DFT results

1. In for Si in the film (site 13, with 6 Ti and 1 Si as neighbours) at a contact of amorphous Ti0.50Si0.50 on Si, sample 8: PET-MAD (a learned potential, unrelaxed) segregation energy relative to the bulk 0.286 eV
2. Cu Σ17(410) GB with S substituting for Cu at the small-volume site: PET-MAD (a learned potential, grain ang: 16, relaxed ang: 12) segregation energy normalised per defect -0.751 eV, grain boundary formation energy 0.504 J/m2, excess free volume 0.755 angstrom
3. AlF insertion into H3Si-OCH3: OrbMol (a learned potential, on PBE0 structures) binding energy of the pre-reaction complex 32.36 kJ/mol, insertion barrier ΔE‡ 54.66 kJ/mol, reaction energy ΔE -94.92 kJ/mol
4. Σ13(134) Ir grain boundary with Cl substituted at the loose site and Si at the tight site: PET-MAD (a learned potential) segregation energy normalised per defect -1.25 eV, grain boundary formation energy 0.629 J/m2, excess free volume 1.14 angstrom
5. germanium diffusion via Si⁰–Si²⁺–O at the +0.6% strained Si(001)/SiO2 interface (model A, entry 40, d(Si–Si) = 2.36 Å, ∠Si–O–Si = 144°): PET-MAD (a learned potential) net energy change on hopping -0.491 eV, diffusion barrier 0.935 eV
6. Al migration along Si⁴⁺-O-Si⁴⁺ in amorphous SiO2 containing an oxygen vacancy (across site 27, Si-O-Si angle 132°): PET-MAD (a learned potential) E_f (relative to the atom in c-Si) 0.936 eV, net energy change on hopping -1.22 eV
7. Cl-doped Ir Σ11(113) grain boundary (substitution at the loose site): PET-MAD (a learned potential) segregation energy normalised per defect -2.08 eV, excess free volume 2.89 angstrom
8. sample 17 of the Si/amorphous Ti0.50Si0.50 junction with Si replaced by B at site 10 of the film (neighbour shell of 6 Ti and 1 Si): DFT-r2SCAN volume change on adding the dopant -7.74 Å³, residual energy (dopant removed) 0.00042 eV, absolute value of the volume change that persists after the dopant is removed 0.062 Å³
9. the insertion of CFCl into H3Si-NH2: OrbMol (a learned potential, on PBE0 structures) binding energy of the pre-reaction complex 17.07 kJ/mol, insertion barrier ΔE‡ 91.38 kJ/mol, reaction energy ΔE -198.05 kJ/mol
10. Si hopping along Si³⁺-O-Si⁴⁺ in amorphous SiO2 with an oxygen vacancy (across 2: Si-O-Si 117°) at +0.2% strain: PET-MAD (a learned potential) net energy change on hopping 0.0474 eV, diffusion barrier 0.895 eV
11. S for Si in the film (site 10, with 6 Ti and 2 Si as neighbours) at a contact of amorphous Ti0.50Si0.50 on Si, sample 19: PET-MAD (a learned potential, unrelaxed) segregation energy relative to the bulk -0.664 eV
12. Cu Σ3(112) grain boundary: r2SCAN (our DFT code, relaxing) grain boundary formation energy 0.673 J/m2, excess free volume 0.171 angstrom, RA product 0.1092 fΩ m²
13. Ru (11-21) grain boundary with O segregated to interstitial sites 1 and 2: PET-MAD (a learned potential) segregation energy normalised per defect -0.0616 eV, grain boundary formation energy 0.586 J/m2, excess free volume 0.685 angstrom
14. Σ13(510) molybdenum grain boundary decorated with one carbon atom in each of interstitial voids 1 and 2: PET-MAD (a learned potential) segregation energy normalised per defect -1.85 eV, grain boundary formation energy -0.654 J/m2, excess free volume 0.488 angstrom
15. sample 1 of the contact of amorphous Ni0.50Ge0.50 on germanium with Ge replaced by C at plane 1, site 2 (4 Ge neighbours): r2SCAN (VASP, relaxed) segregation energy relative to the bulk -0.177 eV, electron SBH shift -0.037 eV, volume change on adding the dopant -15.4 Å³
16. a Σ3 twist (110) grain boundary in Mo with its tight atom taken out: PET-MAD (a learned potential) segregation energy normalised per defect -0.265 eV, excess free volume 0.533 angstrom